Relaxed structures from a DFT study of the reaction O-H* + B(OiPr)3 → O-B(OiPr)2* + iPrOH (first ligand exchange) on α-cristobalite SiO2(101) with 4.9 single silanols per nm²

They can include metastable forms, forms that only their symmetry keeps from distorting, and reference structures, such as a clean host or a free molecule. Many lattices were held, and may come from another functional. Learned potentials proposed many of the starting structures, and made any amorphous part.

A slab (1 B, 9 C, 37 H, 67 O and 32 Si atoms), relaxed in r2SCAN+rVV10 with the first 40 atoms held:
146
Lattice="12.8567 0 0 -2.0524 12.6918 0 0 0 25" pbc="T T F"
H 7.08 2.814 6
H 3.353 5.987 6
H -0.375 9.16 6
H 8.755 12.333 6
H 1.73 0.184 6.474
H 10.859 3.357 6.474
H 7.132 6.53 6.474
H 3.405 9.703 6.474
O 5.86 1.102 7.332
O 2.133 4.275 7.332
O 11.262 7.448 7.332
O 7.535 10.621 7.332
Si 6.589 2.542 7.355
Si 2.862 5.715 7.355
Si -0.866 8.888 7.355
Si 8.264 12.061 7.355
Si 2.254 0.294 7.843
O 9.266 0.518 7.774
Si 11.383 3.467 7.843
O 5.539 3.691 7.774
Si 7.656 6.64 7.843
O 1.812 6.864 7.774
Si 3.929 9.813 7.843
O 10.942 10.037 7.774
O 0 2.816 7.898
O 9.129 5.989 7.898
O 5.402 9.162 7.898
O 1.675 12.335 7.898
Si 5.232 0.017 8.345
O 2.383 1.84 8.29
Si 1.505 3.19 8.345
O 11.512 5.013 8.29
Si 10.634 6.363 8.345
O 7.785 8.186 8.29
Si 6.907 9.536 8.345
O 4.058 11.358 8.29
O 7.806 2.577 8.414
O 4.078 5.75 8.414
O 0.351 8.923 8.414
O 9.48 12.096 8.414
Si 1.648 8.069 8.849
Si 9.107 1.72 8.854
O 10.409 2.676 8.865
Si 5.376 4.893 8.861
O 6.683 5.843 8.866
O 2.957 9.015 8.868
Si 10.778 11.239 8.851
O -0.773 12.191 8.865
O 5.263 0.61 9.848
O 1.541 3.841 9.817
O 10.648 6.995 9.831
O 6.972 10.145 9.833
O 1.402 7.527 10.35
O 10.556 10.672 10.344
O 8.923 1.15 10.353
O 5.163 4.355 10.373
O 0.115 2.112 11.186
Si 0.868 3.545 11.245
O 9.193 5.315 11.231
O 5.512 8.458 11.23
Si 4.625 0.34 11.304
Si 9.981 6.732 11.274
Si 6.298 9.877 11.268
O 1.768 11.624 11.289
O 3.608 1.557 11.631
O -0.187 4.716 11.59
O 8.97 7.935 11.639
O 5.279 11.098 11.552
Si 9.398 1.35 11.89
Si 5.629 4.535 11.918
Si 1.894 7.674 11.88
Si 11.061 10.857 11.871
O 3.37 7.044 12.033
O -0.334 10.202 12.046
O 10.883 0.76 12.124
O 7.106 3.923 12.125
O 9.485 2.914 12.291
O -1.65 12.417 12.275
O 5.783 0.336 12.435
Si 12.435 1.111 12.352
O 2.028 3.567 12.371
Si 8.651 4.294 12.376
O 5.719 6.086 12.372
O 11.147 6.714 12.397
Si 4.891 7.478 12.367
O 2.005 9.208 12.39
O 7.428 9.885 12.425
Si 1.186 10.607 12.416
Si 3.339 2.695 12.749
Si -0.399 5.836 12.74
Si 5.079 12.179 12.746
O 8.363 0.537 12.824
O 0.877 6.828 12.814
Si 8.777 9.062 12.796
O 10.014 10.101 12.836
O 4.596 3.707 12.857
O -0.185 1.847 13.794
O 8.827 5.001 13.835
O 5.038 8.288 13.762
O 1.296 11.382 13.837
H 0.731 1.824 14.115
H 5.189 10.44 14.088
O 4.924 11.371 14.144
H 3.232 1.043 14.239
O 2.954 1.967 14.16
H -0.477 4.159 14.211
O -0.69 5.102 14.166
H 9.732 5.059 14.172
H 8.338 7.473 14.289
O 8.664 8.38 14.26
H 4.353 8.261 14.468
H 2.676 6.401 14.644
H 1.673 10.993 14.649
H 0.868 8.3 14.776
H 4.989 0.489 15.269
C 2.729 6.418 15.736
O 3.342 8.719 15.788
C 0.931 8.19 15.86
H 3.744 6.158 16.047
H 5.873 9.019 15.993
H 2.043 5.654 16.109
H 0.223 7.411 16.155
H 6.926 11.256 16.203
H 0.519 12.629 16.244
H 6.378 0.097 16.281
C 5.333 0.402 16.304
C 2.331 7.779 16.269
H 0.635 9.127 16.331
B 3.484 9.963 16.392
O 2.409 10.812 16.363
H 5.254 1.386 16.774
C 5.841 9.555 16.948
H 7.945 9.991 16.91
O 4.629 10.345 16.995
C 6.998 10.528 17.013
C 2.439 12.09 17.064
C 0.994 12.513 17.222
H 2.406 7.772 17.366
H 2.986 0.776 17.748
H 0.43 11.767 17.787
H 4.988 7.872 18.004
H 6.993 11.062 17.968
H 2.888 11.907 18.047
H 6.755 7.961 18.067
C 5.837 8.556 18.086
H 5.779 9.075 19.047

A slab (1 B, 9 C, 37 H, 67 O and 32 Si atoms), relaxed in r2SCAN+rVV10 with the first 40 atoms held:
146
Lattice="12.8567 0 0 -2.0524 12.6918 0 0 0 25" pbc="T T F"
H 7.08 2.814 6
H 3.353 5.987 6
H -0.375 9.16 6
H 8.755 12.333 6
H 1.73 0.184 6.474
H 10.859 3.357 6.474
H 7.132 6.53 6.474
H 3.405 9.703 6.474
O 5.86 1.102 7.332
O 2.133 4.275 7.332
O 11.262 7.448 7.332
O 7.535 10.621 7.332
Si 6.589 2.542 7.355
Si 2.862 5.715 7.355
Si -0.866 8.888 7.355
Si 8.264 12.061 7.355
Si 2.254 0.294 7.843
O 9.266 0.518 7.774
Si 11.383 3.467 7.843
O 5.539 3.691 7.774
Si 7.656 6.64 7.843
O 1.812 6.864 7.774
Si 3.929 9.813 7.843
O 10.942 10.037 7.774
O 0 2.816 7.898
O 9.129 5.989 7.898
O 5.402 9.162 7.898
O 1.675 12.335 7.898
Si 5.232 0.017 8.345
O 2.383 1.84 8.29
Si 1.505 3.19 8.345
O 11.512 5.013 8.29
Si 10.634 6.363 8.345
O 7.785 8.186 8.29
Si 6.907 9.536 8.345
O 4.058 11.358 8.29
O 7.806 2.577 8.414
O 4.078 5.75 8.414
O 0.351 8.923 8.414
O 9.48 12.096 8.414
Si 9.109 1.722 8.85
O 10.409 2.679 8.864
Si 5.379 4.893 8.851
O 6.68 5.851 8.865
Si 1.65 8.064 8.85
O 2.953 9.019 8.867
Si 10.777 11.237 8.854
O -0.774 12.191 8.867
O 5.252 0.644 9.827
O 1.539 3.821 9.832
O 10.669 7.019 9.817
O 6.898 10.173 9.832
O 5.197 4.313 10.348
O 1.451 7.462 10.337
O 10.547 10.666 10.347
O 8.94 1.159 10.354
O 0.089 2.155 11.247
O 9.173 5.373 11.199
Si 9.981 6.776 11.248
Si 4.575 0.433 11.274
Si 0.873 3.572 11.276
O 5.425 8.577 11.304
Si 6.241 9.979 11.293
O 1.701 11.731 11.284
O 3.586 1.679 11.563
O -0.15 4.783 11.6
O 8.968 7.986 11.582
O 5.262 11.212 11.641
Si 9.416 1.409 11.883
Si 5.67 4.549 11.878
Si 1.916 7.699 11.869
Si 11.057 10.852 11.875
O -0.333 10.216 12.049
O 7.141 3.942 12.146
O 3.38 7.067 12.137
O 10.872 0.775 12.163
O 9.55 2.981 12.233
O 5.788 6.125 12.218
O 2.05 9.265 12.209
O -1.672 12.415 12.268
O 5.739 0.479 12.392
Si 12.431 1.115 12.388
O 2.012 3.591 12.43
Si 8.687 4.339 12.354
O 11.13 6.762 12.388
Si 4.918 7.474 12.379
O 7.422 9.969 12.4
Si 1.198 10.634 12.377
Si -0.396 5.91 12.738
Si 8.735 9.092 12.744
O 8.337 0.684 12.836
Si 3.367 2.759 12.751
O 4.613 3.79 12.837
O 0.86 6.927 12.829
O 10.014 10.077 12.847
Si 5.029 12.355 12.77
O 8.923 5.047 13.808
O -0.172 1.794 13.851
O 5.089 8.071 13.893
O 1.4 11.244 13.853
H 9.832 5.001 14.143
H 0.729 1.702 14.194
O 3.09 2.004 14.164
O -0.727 5.191 14.164
H 8.681 7.422 14.234
H 6.003 8.213 14.181
O 8.389 8.339 14.151
O 4.877 11.644 14.201
H -0.366 4.306 14.3
H 3.7 1.294 14.418
H 1.962 10.69 14.448
H 3.667 9.103 14.863
H 2.439 6.888 15.057
H 0.464 8.5 15.161
H 7.487 11.982 15.207
O 2.927 9.555 15.301
H 6.059 9.979 15.385
B 4.547 12.011 15.486
O 5.63 0.261 15.672
H 8.408 10.628 15.881
C 2.741 7.237 16.049
H 3.824 7.13 16.141
C 0.804 8.841 16.144
C 7.58 11.317 16.07
C 2.306 8.673 16.263
H 0.512 9.888 16.264
C 6.296 10.543 16.294
H 4.284 2.474 16.368
O 5.211 11.462 16.538
H 3.161 0.157 16.629
H 6.007 2.634 16.753
H 2.268 6.591 16.794
H 0.294 8.251 16.909
C 5.23 0.638 17.01
C 5.076 2.144 17.046
H 7.818 11.918 16.952
H 7.157 8.86 17.316
H 2.633 9.006 17.26
H 2.059 11.513 17.307
C 1.896 12.593 17.346
C 6.368 9.6 17.474
H 5.417 9.076 17.606
H 6.021 0.331 17.702
H 4.817 2.47 18.058
H 3.603 0.165 18.349
H 6.588 10.153 18.391

A slab (1 B, 9 C, 37 H, 67 O and 32 Si atoms), relaxed in r2SCAN+rVV10 with the first 40 atoms held:
146
Lattice="12.8567 0 0 -2.0524 12.6918 0 0 0 25" pbc="T T F"
H 7.08 2.814 6
H 3.353 5.987 6
H -0.375 9.16 6
H 8.755 12.333 6
H 1.73 0.184 6.474
H 10.859 3.357 6.474
H 7.132 6.53 6.474
H 3.405 9.703 6.474
O 5.86 1.102 7.332
O 2.133 4.275 7.332
O 11.262 7.448 7.332
O 7.535 10.621 7.332
Si 6.589 2.542 7.355
Si 2.862 5.715 7.355
Si -0.866 8.888 7.355
Si 8.264 12.061 7.355
Si 2.254 0.295 7.843
O 9.267 0.518 7.774
Si 11.383 3.467 7.843
O 5.539 3.691 7.774
Si 7.656 6.64 7.843
O 1.812 6.864 7.774
Si 3.929 9.813 7.843
O 10.941 10.037 7.774
O 0 2.816 7.898
O 9.129 5.989 7.898
O 5.402 9.162 7.898
O 1.675 12.335 7.898
Si 5.232 0.017 8.345
O 2.383 1.84 8.29
Si 1.505 3.19 8.345
O 11.512 5.013 8.29
Si 10.634 6.363 8.345
O 7.785 8.186 8.29
Si 6.907 9.536 8.345
O 4.058 11.358 8.29
O 7.806 2.577 8.414
O 4.078 5.75 8.414
O 0.351 8.923 8.414
O 9.481 12.096 8.414
Si 5.379 4.891 8.85
Si 10.775 11.238 8.847
Si 9.11 1.721 8.851
O 10.409 2.68 8.863
O 6.68 5.849 8.865
Si 1.651 8.064 8.854
O 2.953 9.02 8.867
O -0.773 12.187 8.869
O 5.249 0.643 9.84
O 1.531 3.839 9.818
O 10.672 7.011 9.82
O 6.911 10.168 9.831
O 5.198 4.291 10.338
O 1.458 7.481 10.35
O 10.515 10.661 10.332
O 8.954 1.149 10.352
O 0.127 2.124 11.225
O 9.192 5.345 11.205
O 1.764 11.668 11.242
Si 4.608 0.392 11.302
Si 0.873 3.564 11.257
Si 9.989 6.754 11.252
O 5.457 8.543 11.292
Si 6.263 9.95 11.293
O -0.173 4.748 11.6
O 8.973 7.958 11.59
O 5.28 11.175 11.648
O 3.597 1.602 11.669
Si 11.046 10.83 11.848
Si 9.434 1.38 11.882
Si 5.68 4.526 11.866
Si 1.929 7.676 11.888
O -0.346 10.165 11.969
O 7.15 3.91 12.132
O 3.401 7.067 12.135
O 10.902 0.763 12.156
O 9.559 2.952 12.243
O 5.8 6.097 12.2
O 2.024 9.24 12.284
Si 1.169 10.611 12.313
O -1.653 12.385 12.261
O 5.759 0.388 12.439
Si 12.462 1.096 12.373
O 2.034 3.604 12.377
Si 8.694 4.309 12.353
O 11.143 6.75 12.387
Si 4.947 7.457 12.386
O 7.447 9.945 12.397
Si -0.395 5.881 12.738
O 8.367 0.639 12.829
Si 3.358 2.762 12.779
O 4.63 3.763 12.831
O 0.878 6.874 12.829
Si 8.751 9.066 12.753
O 10.032 10.055 12.845
Si 5.075 12.289 12.815
O 1.292 11.376 13.735
O -0.122 1.779 13.833
O 8.917 5.012 13.814
O 5.13 8.038 13.89
H 0.812 1.812 14.099
H 9.831 4.99 14.137
O 2.969 2.162 14.231
O -0.747 5.162 14.161
H 8.671 7.391 14.234
H 6.026 8.277 14.161
O 8.434 8.325 14.167
H -0.385 4.279 14.303
O 5.038 11.645 14.286
H 6.057 2.103 14.445
H 0.882 11.029 14.539
H 3.583 1.624 14.772
H 4.24 11.379 14.768
H 2.982 8.956 14.857
H -1.403 11.339 15.058
C 6.05 2.402 15.496
H 1.347 9.175 15.543
H 5.303 3.19 15.63
H 7.033 2.819 15.728
H 1.929 0.647 15.8
C 2.381 8.908 15.768
O 4.444 0.696 16.063
H 2.386 7.871 16.115
C -1.524 11.737 16.069
H 10.453 12.385 16.062
H 6.501 0.435 16.21
O 3.141 11.164 16.336
B 2.114 12.061 16.286
C 5.769 1.224 16.398
H 5.024 9.33 16.414
O 0.83 11.613 16.431
C -0.303 12.518 16.501
C 2.972 9.807 16.835
H -1.706 10.902 16.751
C 4.348 9.353 17.273
H 4.297 8.348 17.697
H 2.295 9.862 17.696
C 1.638 0.374 17.909
C 5.762 1.591 17.867
H 0.786 1.054 17.982
H 4.76 10.031 18.024
H 5.007 2.357 18.065
H 2.541 0.926 18.182
H 6.738 1.984 18.162
H 5.547 0.716 18.487
H -0.56 12.249 18.621

A slab (1 B, 9 C, 37 H, 67 O and 32 Si atoms), relaxed in r2SCAN+rVV10 with the first 40 atoms held:
146
Lattice="12.8567 0 0 -2.0524 12.6918 0 0 0 25" pbc="T T F"
H 7.08 2.814 6
H 3.353 5.987 6
H -0.375 9.16 6
H 8.755 12.333 6
H 1.73 0.184 6.474
H 10.859 3.357 6.474
H 7.132 6.53 6.474
H 3.405 9.703 6.474
O 5.86 1.102 7.332
O 2.133 4.275 7.332
O 11.262 7.448 7.332
O 7.535 10.621 7.332
Si 6.589 2.542 7.355
Si 2.862 5.715 7.355
Si -0.866 8.888 7.355
Si 8.264 12.061 7.355
Si 2.254 0.295 7.843
O 9.267 0.518 7.774
Si 11.383 3.467 7.843
O 5.539 3.691 7.774
Si 7.656 6.64 7.843
O 1.812 6.864 7.774
Si 3.929 9.813 7.843
O 10.941 10.037 7.774
O 0 2.816 7.898
O 9.129 5.989 7.898
O 5.402 9.162 7.898
O 1.675 12.335 7.898
Si 5.232 0.017 8.345
O 2.383 1.84 8.29
Si 1.505 3.19 8.345
O 11.512 5.013 8.29
Si 10.634 6.363 8.345
O 7.785 8.186 8.29
Si 6.907 9.536 8.345
O 4.058 11.358 8.29
O 7.806 2.577 8.414
O 4.078 5.75 8.414
O 0.351 8.923 8.414
O 9.481 12.096 8.414
Si 9.106 1.719 8.855
O 10.408 2.676 8.866
Si 5.379 4.893 8.853
O 6.681 5.849 8.865
Si 1.651 8.063 8.851
O 2.953 9.021 8.866
Si 10.781 11.239 8.854
O -0.774 12.195 8.865
O 5.216 0.672 9.823
O 1.52 3.844 9.816
O 10.65 7.002 9.826
O 6.933 10.175 9.824
O 1.459 7.461 10.338
O 8.921 1.147 10.356
O 5.191 4.324 10.354
O 10.594 10.667 10.355
O 0.058 2.174 11.22
Si 0.835 3.599 11.249
O 9.173 5.349 11.241
O 5.44 8.528 11.226
O 1.713 11.714 11.247
Si 4.553 0.44 11.276
Si 9.966 6.763 11.261
Si 6.242 9.936 11.255
O -0.195 4.804 11.57
O 8.949 7.976 11.586
O 5.231 11.154 11.571
O 3.554 1.65 11.657
Si 9.381 1.363 11.896
Si 5.646 4.55 11.893
Si 1.918 7.693 11.875
Si 11.052 10.881 11.895
O 10.856 0.77 12.167
O 7.111 3.933 12.168
O 3.39 7.091 12.15
O 2.037 9.266 12.202
O -0.337 10.27 12.165
O 9.484 2.93 12.273
O 5.778 6.12 12.257
O -1.69 12.449 12.27
O 5.742 0.447 12.374
Si 12.408 1.148 12.377
O 1.986 3.637 12.378
Si 8.66 4.313 12.387
O 11.119 6.784 12.398
Si 4.933 7.49 12.372
O 7.39 9.951 12.396
Si 1.217 10.647 12.37
Si -0.412 5.915 12.731
Si 8.719 9.092 12.739
Si 5.002 12.265 12.727
O 8.328 0.567 12.835
Si 3.306 2.792 12.791
O 4.579 3.793 12.841
O 0.858 6.916 12.822
O 9.984 10.095 12.827
O -0.194 1.855 13.826
O 8.904 5.001 13.847
O 5.168 8.188 13.83
O 1.476 11.274 13.842
H 0.731 1.865 14.127
O -0.755 5.176 14.144
H 2.403 11.368 14.113
O 4.644 11.539 14.14
O 2.899 2.176 14.224
H 9.819 4.971 14.165
H 6.079 8.155 14.158
O 8.377 8.361 14.156
H -0.382 4.297 14.284
H 8.746 7.482 14.303
H 4.962 10.641 14.295
H 5.918 1.915 14.409
H 3.46 1.616 14.807
H 1.805 0.143 15.076
H -1.389 10.659 15.227
C 5.945 2.246 15.449
H 10.292 11.982 15.356
H 5.259 3.091 15.562
H 6.957 2.602 15.659
H 1.499 9.318 15.672
H 3.233 8.936 15.782
C -1.72 11.494 15.849
O 4.243 0.657 16.07
C -0.589 12.48 16.055
H 6.27 0.284 16.256
C 2.295 8.994 16.346
C 5.589 1.127 16.399
H 0.215 1.486 16.503
B 1.793 12.117 16.577
H 2.056 7.99 16.707
O 0.492 11.749 16.658
H 10.8 11.097 16.81
C 1.069 0.958 16.935
H 1.897 1.663 17.045
O 2.765 11.27 17.02
C 2.435 9.954 17.512
C 5.608 1.575 17.847
H 0.782 0.597 17.927
H 4.502 9.537 17.945
H 4.902 2.398 17.998
H 1.48 10.017 18.047
H 6.607 1.925 18.118
H 5.343 0.752 18.514
C 3.541 9.557 18.467
H 3.349 8.563 18.879
H 3.613 10.267 19.295

A slab (1 B, 9 C, 37 H, 67 O and 32 Si atoms), relaxed in r2SCAN+rVV10 with the first 40 atoms held:
146
Lattice="12.8567 0 0 -2.0524 12.6918 0 0 0 25" pbc="T T F"
H 7.08 2.814 6
H 3.353 5.987 6
H -0.375 9.16 6
H 8.755 12.333 6
H 1.73 0.184 6.474
H 10.859 3.357 6.474
H 7.132 6.53 6.474
H 3.405 9.703 6.474
O 5.86 1.102 7.332
O 2.133 4.275 7.332
O 11.262 7.448 7.332
O 7.535 10.621 7.332
Si 6.589 2.542 7.355
Si 2.862 5.715 7.355
Si -0.866 8.888 7.355
Si 8.264 12.061 7.355
Si 2.254 0.295 7.843
O 9.267 0.518 7.774
Si 11.383 3.467 7.843
O 5.539 3.691 7.774
Si 7.656 6.64 7.843
O 1.812 6.864 7.774
Si 3.929 9.813 7.843
O 10.941 10.037 7.774
O 0 2.816 7.898
O 9.129 5.989 7.898
O 5.402 9.162 7.898
O 1.675 12.335 7.898
Si 5.232 0.017 8.345
O 2.383 1.84 8.29
Si 1.505 3.19 8.345
O 11.512 5.013 8.29
Si 10.634 6.363 8.345
O 7.785 8.186 8.29
Si 6.907 9.536 8.345
O 4.058 11.358 8.29
O 7.806 2.577 8.414
O 4.078 5.75 8.414
O 0.351 8.923 8.414
O 9.481 12.096 8.414
Si 1.648 8.066 8.849
Si 9.104 1.719 8.858
O 10.409 2.672 8.866
Si 5.377 4.892 8.854
O 6.682 5.845 8.866
O 2.954 9.017 8.867
Si 10.784 11.24 8.853
O -0.773 12.197 8.865
O 5.251 0.684 9.806
O 1.544 3.832 9.823
O 10.678 6.989 9.827
O 6.904 10.161 9.841
O 1.413 7.49 10.339
O 8.912 1.156 10.365
O 5.167 4.324 10.354
O 10.615 10.675 10.357
Si 4.597 0.399 11.243
O 0.076 2.152 11.206
O 9.197 5.32 11.223
O 1.807 11.647 11.209
Si 0.862 3.568 11.253
Si 9.995 6.733 11.26
O 5.48 8.483 11.252
Si 6.279 9.895 11.311
O 3.539 1.571 11.591
O -0.163 4.768 11.586
O 8.988 7.951 11.576
O 5.272 11.099 11.71
Si 9.388 1.357 11.903
Si 5.636 4.509 11.894
Si 1.918 7.669 11.865
Si 11.093 10.887 11.891
O 3.382 7.016 12.037
O 10.866 0.756 12.14
O 7.115 3.903 12.113
O -0.285 10.293 12.146
O 5.777 0.46 12.337
O 9.494 2.922 12.299
O 5.737 6.061 12.326
O 2.061 9.226 12.271
O -1.66 12.453 12.283
Si 12.412 1.136 12.365
O 2.01 3.573 12.396
Si 8.654 4.299 12.367
O 11.141 6.73 12.402
Si 4.908 7.452 12.367
O 7.464 9.884 12.412
Si 1.274 10.632 12.365
Si 3.326 2.694 12.74
Si -0.387 5.877 12.746
O 4.598 3.689 12.833
O 0.872 6.89 12.826
Si 8.81 9.051 12.756
O 10.043 10.098 12.829
Si 5.01 12.279 12.793
O 8.359 0.557 12.864
O -0.216 1.863 13.813
O 8.825 5.023 13.822
O 5.106 8.231 13.76
O 1.541 11.344 13.812
H 0.693 1.823 14.148
H 2.473 11.357 14.096
O 2.985 1.959 14.158
H -0.452 4.191 14.211
O -0.681 5.129 14.164
H 9.726 5.051 14.173
H 8.505 7.363 14.173
O 8.724 8.304 14.192
O 4.516 11.721 14.229
H 3.305 1.053 14.259
H 4.896 7.889 14.649
H 2.936 6.497 14.718
H 7.282 11.19 14.741
H 5.015 11.169 14.863
H 2.054 7.904 15.36
C 2.47 6.926 15.611
H 6.801 8.916 15.57
H 8.626 10.623 15.728
C 7.572 10.907 15.756
H 1.642 6.27 15.893
H 4.694 5.367 16.135
C 6.747 9.75 16.272
O 5.36 10.207 16.327
H 0.954 11.091 16.298
O 4.516 7.987 16.389
H 7.458 11.778 16.407
H 3.337 11.795 16.497
B 4.325 9.337 16.576
C 3.473 7.032 16.741
C 4.168 5.719 17.028
O 3.112 9.792 16.974
H 3.437 4.959 17.313
C 2.872 11.186 17.282
C 1.37 11.38 17.265
H 1.125 12.428 17.453
H 2.978 7.41 17.642
H 8.213 8.946 17.614
C 7.183 9.307 17.653
H 4.894 5.828 17.837
H 6.554 8.495 18.025
H 0.904 10.77 18.044
H 7.136 10.145 18.356
H 4.572 11.378 18.603
C 3.491 11.529 18.623
H 3.295 12.576 18.869
H 3.058 10.902 19.408

A slab (1 B, 9 C, 37 H, 67 O and 32 Si atoms), relaxed in r2SCAN+rVV10 with the first 40 atoms held:
146
Lattice="12.8567 0 0 -2.0524 12.6918 0 0 0 25" pbc="T T F"
H 7.08 2.814 6
H 3.353 5.987 6
H -0.375 9.16 6
H 8.755 12.333 6
H 1.73 0.184 6.474
H 10.859 3.357 6.474
H 7.132 6.53 6.474
H 3.405 9.703 6.474
O 5.86 1.102 7.332
O 2.133 4.275 7.332
O 11.262 7.448 7.332
O 7.535 10.621 7.332
Si 6.589 2.542 7.355
Si 2.862 5.715 7.355
Si -0.866 8.888 7.355
Si 8.264 12.061 7.355
Si 2.254 0.294 7.843
O 9.266 0.518 7.774
Si 11.383 3.467 7.843
O 5.539 3.691 7.774
Si 7.656 6.64 7.843
O 1.812 6.864 7.774
Si 3.929 9.813 7.843
O 10.942 10.037 7.774
O 0 2.816 7.898
O 9.129 5.989 7.898
O 5.402 9.162 7.898
O 1.675 12.335 7.898
Si 5.232 0.017 8.345
O 2.383 1.84 8.29
Si 1.505 3.19 8.345
O 11.512 5.013 8.29
Si 10.634 6.363 8.345
O 7.785 8.186 8.29
Si 6.907 9.536 8.345
O 4.058 11.358 8.29
O 7.806 2.577 8.414
O 4.078 5.75 8.414
O 0.351 8.923 8.414
O 9.48 12.096 8.414
Si 5.379 4.892 8.849
Si 10.777 11.239 8.849
Si 9.109 1.721 8.852
O 10.409 2.678 8.864
O 6.679 5.85 8.866
Si 1.651 8.064 8.854
O 2.954 9.02 8.868
O -0.773 12.189 8.869
O 5.239 0.637 9.842
O 1.536 3.846 9.814
O 10.673 7.01 9.82
O 6.905 10.177 9.83
O 5.2 4.287 10.336
O 1.45 7.48 10.348
O 10.544 10.662 10.34
O 8.947 1.148 10.352
O 0.124 2.127 11.207
Si 0.869 3.566 11.248
O 9.188 5.351 11.21
Si 4.604 0.395 11.309
Si 9.99 6.758 11.253
O 5.451 8.546 11.276
Si 6.256 9.953 11.291
O 1.77 11.665 11.284
O -0.182 4.746 11.587
O 8.981 7.968 11.588
O 3.591 1.606 11.669
O 5.27 11.172 11.663
Si 9.432 1.381 11.881
Si 5.681 4.528 11.863
Si 1.929 7.664 11.885
Si 11.055 10.842 11.863
O -0.339 10.186 12.035
O 10.9 0.765 12.149
O 7.148 3.91 12.138
O 3.403 7.05 12.11
O 9.556 2.953 12.24
O 5.807 6.101 12.189
O 2.027 9.223 12.292
O -1.65 12.401 12.265
O 5.768 0.414 12.433
Si 12.457 1.108 12.363
O 2.025 3.606 12.372
Si 8.693 4.31 12.356
O 11.145 6.75 12.389
Si 4.943 7.455 12.368
O 7.44 9.945 12.394
Si 1.19 10.602 12.359
Si -0.397 5.872 12.733
O 8.375 0.635 12.836
Si 3.354 2.771 12.775
O 4.625 3.773 12.825
O 0.881 6.858 12.826
Si 8.75 9.074 12.751
O 10.023 10.072 12.846
Si 5.071 12.301 12.818
O -0.133 1.811 13.816
O 8.92 5.007 13.818
O 1.38 11.327 13.794
O 5.115 8.041 13.869
H 0.799 1.841 14.088
H 9.836 4.985 14.137
O -0.75 5.142 14.15
O 2.969 2.178 14.23
H 8.685 7.402 14.237
H 6.008 8.274 14.156
O 8.435 8.332 14.165
H -0.403 4.25 14.273
O 5.005 11.685 14.305
H 6.062 2.137 14.454
H 0.898 11.072 14.593
H 4.188 11.377 14.718
H 3.595 1.686 14.8
H -1.427 11.523 14.996
C 6.08 2.463 15.496
H 5.356 3.274 15.621
H 7.078 2.861 15.701
H 1.894 0.804 15.801
H 4.165 9.022 15.769
C -1.561 11.886 16.018
H 10.407 12.521 16.026
O 4.439 0.817 16.121
H 6.488 0.501 16.25
C 5.783 1.316 16.431
O 0.781 11.762 16.437
B 2.079 12.197 16.389
C -0.353 12.665 16.486
H 1.915 9.586 16.638
O 3.085 11.297 16.58
H -1.736 11.025 16.671
C 4.001 9.115 16.844
C 2.804 9.986 17.139
H 3.846 8.112 17.249
H 4.899 9.541 17.302
C 1.553 0.503 17.897
C 5.807 1.714 17.891
H 0.708 1.195 17.954
H 5.079 2.509 18.081
H 2.454 1.038 18.207
H 6.799 2.08 18.168
H 5.569 0.859 18.53
C 2.533 10.132 18.623
H -0.68 12.371 18.594
H 1.677 10.786 18.803
H 2.316 9.156 19.065
H 3.411 10.55 19.124
